Computed values

With PET-OMat-S (machine-learned potential), we obtain for Hf3ZrNi6 in Cm a transverse speed of sound in a polycrystal of 2.008 km/s and an elastic Debye temperature of 272.7 K.